DFT results

Calculations on SiCl$_2$(CH$_3$)$_2$ on W(110) with rev-vdW-DF2 yield a d(Cl_ads–W_surf), shortest of 2.74 angstrom, a longest C-Si bond length in the adsorbate of 1.86 angstrom and a d(Si–Cl) in the adsorbate of 2.11 angstrom.